[PBEsol + Boltzmann transport with a constant mean free path] Pt3O4 (triplatinum tetroxide) in Pm-3n, no. 223, r2SCAN-relaxed structure (remark: the same calculation in r2SCAN missed its lab check): normal Hall coefficient at 295 K (low field, negative for n-type conduction) = 0.891 ×10⁻¹⁰ m³/C
[PBEsol + Boltzmann transport with a constant relaxation time] CaIr2B2 in Fddd, r2SCAN structure, axes a < b < c (remark: the same calculation in r2SCAN missed its lab check on Hall coefficients for a constant mean free path; the mean Hall coefficient's sign depends on the scattering that is assumed; so anisotropic that a polycrystal's value can lie far from the mean): ordinary Hall coefficient R0 at 295 K in a weak field parallel to a (negative for electron-like carriers) = 9.80 ×10⁻¹⁰ m³/C, ordinary RH (B ∥ b, B → 0, 295 K) = 0.724 ×10⁻¹⁰ m³/C, normal Hall coefficient at 295 K in a weak magnetic field parallel to c (negative for n-type conduction) = -13.7 ×10⁻¹⁰ m³/C, low-field ordinary Hall constant at 295 K, averaged over field directions (positive if hole-like) = -1.05 ×10⁻¹⁰ m³/C
[LAK + Boltzmann transport with a constant mean free path] SrNbO3 in Pnma, no. 62, at the r2SCAN equilibrium geometry, lattice constants ordered a < c < b (remark: the same calculation in r2SCAN missed its lab check): ordinary Hall coefficient R0 at 295 K in a weak field parallel to a (negative for electron-like carriers) = -3.07 ×10⁻¹⁰ m³/C, ordinary RH (B ∥ b, B → 0, 295 K) = -3.12 ×10⁻¹⁰ m³/C, normal Hall coefficient at 295 K in a weak magnetic field parallel to c (negative for n-type conduction) = -3.06 ×10⁻¹⁰ m³/C, low-field ordinary Hall constant at 295 K, averaged over field directions (positive if hole-like) = -3.08 ×10⁻¹⁰ m³/C
[PBEsol + Boltzmann transport with a constant mean free path] LuCu2Si2 in I4/mmm, no. 139, r2SCAN-relaxed structure (remark: the same calculation in r2SCAN missed its lab check): ordinary Hall coefficient R0 at 295 K in a weak field parallel to a (negative for electron-like carriers) = 3.90 ×10⁻¹⁰ m³/C, normal Hall coefficient at 295 K in a weak magnetic field parallel to c (negative for n-type conduction) = 2.23 ×10⁻¹⁰ m³/C, low-field ordinary Hall constant at 295 K, averaged over field directions (positive if hole-like) = 3.34 ×10⁻¹⁰ m³/C
[r2SCAN+SOC + Boltzmann transport with a constant mean free path] Li2AgIn in F-43m, no. 216, r2SCAN-relaxed structure (remark: the same calculation in r2SCAN missed its lab check): normal Hall coefficient at 295 K (low field, negative for n-type conduction) = 0.673 ×10⁻¹⁰ m³/C
[LAK + Boltzmann transport with a constant mean free path] ZrOsGe in P-62m, r2SCAN structure (remark: the same calculation in r2SCAN missed its lab check; a component's sign depends on the scattering that is assumed; so anisotropic that a polycrystal's value can lie far from the mean): ordinary Hall coefficient R0 at 295 K in a weak field parallel to a (negative for electron-like carriers) = -0.903 ×10⁻¹⁰ m³/C, normal Hall coefficient at 295 K in a weak magnetic field parallel to c (negative for n-type conduction) = -12.7 ×10⁻¹⁰ m³/C, low-field ordinary Hall constant at 295 K, averaged over field directions (positive if hole-like) = -4.85 ×10⁻¹⁰ m³/C
[RPBE + Boltzmann transport with electron-phonon scattering] L12 VRh3 (remark: the same calculation in r2SCAN missed its lab check on Hall coefficients for a constant mean free path): normal Hall coefficient at 295 K (low field, negative for n-type conduction) = 3.64 ×10⁻¹⁰ m³/C, 295 K carrier Hall mobility (phonon scattering only) = 30 cm² V⁻¹ s⁻¹
[r2SCAN + Boltzmann transport with a constant relaxation time] Ca5Ge3 in I4/mcm, no. 140, r2SCAN-relaxed structure (remark: this method missed its lab check on Hall coefficients for a constant mean free path; the structure isn't fully relaxed; its Fermi surface is small, so slight doping could change this greatly; a component's sign depends on the scattering that is assumed): ordinary Hall coefficient R0 at 295 K in a weak field parallel to a (negative for electron-like carriers) = -185 ×10⁻¹⁰ m³/C, normal Hall coefficient at 295 K in a weak magnetic field parallel to c (negative for n-type conduction) = -274 ×10⁻¹⁰ m³/C, low-field ordinary Hall constant at 295 K, averaged over field directions (positive if hole-like) = -215 ×10⁻¹⁰ m³/C
[LAK + Boltzmann transport with a constant mean free path] Ca4Rh3H12 in Im-3m, r2SCAN structure (remark: the same calculation in r2SCAN missed its lab check; the mean Hall coefficient's sign depends on the scattering that is assumed): normal Hall coefficient at 295 K (low field, negative for n-type conduction) = -0.894 ×10⁻¹⁰ m³/C
[r2SCAN + Boltzmann transport with a constant mean free path] B2 HfRu in Pm-3m, no. 221, r2SCAN-relaxed structure (remark: this method missed its lab check): normal Hall coefficient at 295 K (low field, negative for n-type conduction) = 4.21 ×10⁻¹⁰ m³/C
[r2SCAN + Boltzmann transport with a constant mean free path] inverse perovskite Ti3InC, r2SCAN-relaxed structure (remark: this method missed its lab check): normal Hall coefficient at 295 K (low field, negative for n-type conduction) = 2.23 ×10⁻¹⁰ m³/C
[LAK + Boltzmann transport with a constant relaxation time] Y5Ru2 in C2/c, r2SCAN structure, axes b < c < a (remark: the same calculation in r2SCAN missed its lab check on Hall coefficients for a constant mean free path): low-field ordinary Hall constant at 295 K, averaged over field directions (positive if hole-like) = -11.2 ×10⁻¹⁰ m³/C
[PBEsol + Boltzmann transport with a constant mean free path] Pt3Ge2 in Cmcm, no. 63, at the r2SCAN equilibrium geometry, lattice constants ordered a < c < b (remark: the same calculation in r2SCAN missed its lab check; a component's sign depends on the scattering that is assumed): ordinary Hall coefficient R0 at 295 K in a weak field parallel to a (negative for electron-like carriers) = 0.662 ×10⁻¹⁰ m³/C, ordinary RH (B ∥ b, B → 0, 295 K) = -0.346 ×10⁻¹⁰ m³/C, normal Hall coefficient at 295 K in a weak magnetic field parallel to c (negative for n-type conduction) = -1.15 ×10⁻¹⁰ m³/C, low-field ordinary Hall constant at 295 K, averaged over field directions (positive if hole-like) = -0.279 ×10⁻¹⁰ m³/C
[PBEsol + Boltzmann transport with a constant mean free path] LiNi2Sn in Fm-3m, no. 225, r2SCAN-relaxed structure (remark: the same calculation in r2SCAN missed its lab check; the lattice has imaginary phonons at 295 K in one or more functionals): normal Hall coefficient at 295 K (low field, negative for n-type conduction) = 0.093 ×10⁻¹⁰ m³/C
[HSE06 + Boltzmann transport with a constant mean free path] La4MgIr in F-43m, no. 216, r2SCAN-relaxed structure (remark: the same calculation in r2SCAN missed its lab check): normal Hall coefficient at 295 K (low field, negative for n-type conduction) = 0.081 ×10⁻¹⁰ m³/C
[r2SCAN + Boltzmann transport with electron-phonon scattering] B20 CoSi in P213 (remark: this method missed its lab check on Hall coefficients for a constant mean free path): normal Hall coefficient at 295 K (low field, negative for n-type conduction) = -159 ×10⁻¹⁰ m³/C, 295 K carrier Hall mobility (phonon scattering only) = 220 cm² V⁻¹ s⁻¹
[r2SCAN + Boltzmann transport with a constant relaxation time] Nb2CAs MAX phase in P63/mmc, no. 194, r2SCAN-relaxed structure (remark: this method missed its lab check on Hall coefficients for a constant mean free path): ordinary Hall coefficient R0 at 295 K in a weak field parallel to a (negative for electron-like carriers) = -1.42 ×10⁻¹⁰ m³/C, normal Hall coefficient at 295 K in a weak magnetic field parallel to c (negative for n-type conduction) = -1.54 ×10⁻¹⁰ m³/C, low-field ordinary Hall constant at 295 K, averaged over field directions (positive if hole-like) = -1.46 ×10⁻¹⁰ m³/C
[HSE06 + Boltzmann transport with a constant mean free path] Zr2Ni3Si4 in Cmce, no. 64, at the r2SCAN equilibrium geometry, lattice constants ordered a < c < b (remark: the same calculation in r2SCAN missed its lab check; a component's sign depends on the scattering that is assumed; so anisotropic that a polycrystal's value can lie far from the mean): ordinary Hall coefficient R0 at 295 K in a weak field parallel to a (negative for electron-like carriers) = 9.72 ×10⁻¹⁰ m³/C, ordinary RH (B ∥ b, B → 0, 295 K) = 2.20 ×10⁻¹⁰ m³/C, normal Hall coefficient at 295 K in a weak magnetic field parallel to c (negative for n-type conduction) = -0.141 ×10⁻¹⁰ m³/C, low-field ordinary Hall constant at 295 K, averaged over field directions (positive if hole-like) = 3.92 ×10⁻¹⁰ m³/C
[HSE06 + Boltzmann transport with a constant relaxation time] Ca2Pd2Ga in C2/c, no. 15, crystal structure from r²SCAN, cell edges b, c, a in order of increasing length (remark: the same calculation in r2SCAN missed its lab check on Hall coefficients for a constant mean free path; the mean Hall coefficient's sign depends on the scattering that is assumed; so anisotropic that a polycrystal's value can lie far from the mean): low-field ordinary Hall constant at 295 K, averaged over field directions (positive if hole-like) = -2.11 ×10⁻¹⁰ m³/C
[LAK + Boltzmann transport with a constant mean free path] YNiAl4 in Cmcm, no. 63, at the r2SCAN equilibrium geometry, lattice constants ordered a < c < b (remark: the same calculation in r2SCAN missed its lab check; so anisotropic that a polycrystal's value can lie far from the mean): ordinary Hall coefficient R0 at 295 K in a weak field parallel to a (negative for electron-like carriers) = 1.77 ×10⁻¹⁰ m³/C, ordinary RH (B ∥ b, B → 0, 295 K) = 0.983 ×10⁻¹⁰ m³/C, normal Hall coefficient at 295 K in a weak magnetic field parallel to c (negative for n-type conduction) = 1.77 ×10⁻¹⁰ m³/C, low-field ordinary Hall constant at 295 K, averaged over field directions (positive if hole-like) = 1.51 ×10⁻¹⁰ m³/C
[HSE06 + Boltzmann transport with a constant mean free path] CaCu4Al8 in I4/mmm, r2SCAN structure (remark: the same calculation in r2SCAN missed its lab check): ordinary Hall coefficient R0 at 295 K in a weak field parallel to a (negative for electron-like carriers) = 5.13 ×10⁻¹⁰ m³/C, normal Hall coefficient at 295 K in a weak magnetic field parallel to c (negative for n-type conduction) = -0.769 ×10⁻¹⁰ m³/C, low-field ordinary Hall constant at 295 K, averaged over field directions (positive if hole-like) = 3.17 ×10⁻¹⁰ m³/C
[HSE06 + Boltzmann transport with a constant mean free path] Ru5Si3 in Pbam, no. 55, r²SCAN geometry, c < a < b setting (remark: the same calculation in r2SCAN missed its lab check; the mean Hall coefficient's sign depends on the scattering that is assumed; so anisotropic that a polycrystal's value can lie far from the mean): ordinary Hall coefficient R0 at 295 K in a weak field parallel to a (negative for electron-like carriers) = 1.28 ×10⁻¹⁰ m³/C, ordinary RH (B ∥ b, B → 0, 295 K) = -0.109 ×10⁻¹⁰ m³/C, normal Hall coefficient at 295 K in a weak magnetic field parallel to c (negative for n-type conduction) = -3.58 ×10⁻¹⁰ m³/C, low-field ordinary Hall constant at 295 K, averaged over field directions (positive if hole-like) = -0.803 ×10⁻¹⁰ m³/C
[LAK + Boltzmann transport with a constant relaxation time] Lu2Ni2In in Cmmm, r2SCAN structure, axes c < a < b (remark: the same calculation in r2SCAN missed its lab check on Hall coefficients for a constant mean free path; a component's sign depends on the scattering that is assumed; so anisotropic that a polycrystal's value can lie far from the mean): ordinary Hall coefficient R0 at 295 K in a weak field parallel to a (negative for electron-like carriers) = -3.59 ×10⁻¹⁰ m³/C, ordinary RH (B ∥ b, B → 0, 295 K) = 0.065 ×10⁻¹⁰ m³/C, normal Hall coefficient at 295 K in a weak magnetic field parallel to c (negative for n-type conduction) = -1.16 ×10⁻¹⁰ m³/C, low-field ordinary Hall constant at 295 K, averaged over field directions (positive if hole-like) = -1.56 ×10⁻¹⁰ m³/C
[HSE06 + Boltzmann transport with a constant relaxation time] RbCu4Se3 in P4/mmm, no. 123, r2SCAN-relaxed structure (remark: the same calculation in r2SCAN missed its lab check on Hall coefficients for a constant mean free path; so anisotropic that a polycrystal's value can lie far from the mean): ordinary Hall coefficient R0 at 295 K in a weak field parallel to a (negative for electron-like carriers) = 11.3 ×10⁻¹⁰ m³/C, normal Hall coefficient at 295 K in a weak magnetic field parallel to c (negative for n-type conduction) = 4.66 ×10⁻¹⁰ m³/C, low-field ordinary Hall constant at 295 K, averaged over field directions (positive if hole-like) = 9.08 ×10⁻¹⁰ m³/C